Calculated properties

In3BN2P2 [P-4m2], biaxially strained by +0.75% in the (001) plane by TM → DOS within ~0.2 eV of EF 0.113 states/eV per atom, total energy per atom referenced to zero strain 0.708 meV per atom, mean in-plane normal stress in the tension-positive convention 1.103 GPa